CsLaMo2O8 [P-3m1]
functional: r2SCAN
calculated min. direct gap: 4.66 eV

monoclinic C16H14CaN2O4 [C2/c, No. 15]
functional: r2SCAN+rVV10
n-type DOS effective mass: 8.3 m_e
conduction band effective density of states Nc at 300 K: 6.1e+20 cm^-3
energy separation to the next conduction band: 0.00 eV
effective hole mass: 2.2 m_e
hole density-of-states effective mass: 2.8 m_e
Nv at 300 K: 1.2e+20 cm^-3

tetragonal Sr2ScIr4Sn3 [P-4m2, No. 115], 119Sn Mössbauer effect
functional: r2SCAN
mean IS (vs. CaSnO3 or SnO2): 1.54 mm/s

monoclinic K3VCl7 [Cm, No. 8]
functional: r2SCAN+U+rVV10 shifted to the HSE06 gap
calculated excess of the optical onset over the energy gap: 0.07 eV
lowest photon energy with direct absorption coefficient α_dir ≥ 10 μm⁻¹: 2.38 eV
direct contribution to the absorption coefficient at 589 nm: 0.00 per μm
ideal solar cell efficiency η (thickness L = 0.5 μm, direct absorption): 17.3 %

CaY2Rh2 [P4/mbm]
functional: r2SCAN
(ρλ)_max (worst transport axis): 26.9 ×10⁻¹⁶ Ω m²

L12 MnPd3
functional: r2SCAN
density of states at the Fermi level: 0.79 per eV per atom

triclinic C23H18Ag2N12 [P1, No. 1]
functional: r2SCAN+rVV10
Bader partial charge averaged over Ag sites: 0.70 e
Bader partial charge averaged over C sites: 0.56 e
Bader partial charge averaged over N sites: -1.31 e
Bader partial charge averaged over H sites: 0.08 e

monoclinic Ga2Se2S [Cc, No. 9]
functional: r2SCAN
∂Eg/∂p: 66.0 meV/GPa
calculated band gap volume deformation potential: -2.17 eV
calculated hydrostatic deformation potential of the lowest direct gap (dE/d ln V): -2.17 eV
bulk modulus: 33.0 GPa

cubic Ba6In2OF [Fm-3m, No. 225]
functional: r2SCAN+rVV10
V/N: 33 A^3/atom

hexagonal MgCrB4 [P6/mmm, No. 191]
functional: r2SCAN
stiffness coefficient c11: 522 GPa
stiffness coefficient c12: 59.5 GPa
stiffness coefficient c13: 22.2 GPa
stiffness coefficient c33: 354 GPa
stiffness coefficient c44: 99.5 GPa

cubic EuNiH3 [Pm-3m, No. 221]
functional: r2SCAN
plasma frequency ωp: 4.19 eV
Fermi velocity vF (rms): 4.21 ×10⁵ m/s
ρλ: 13.9 ×10⁻¹⁶ Ω m²
transport spin polarisation: -42 %

rhombohedral LiBiSe2 [R-3m, No. 166]
functional: r2SCAN
CBM effective mass: 0.23 m_e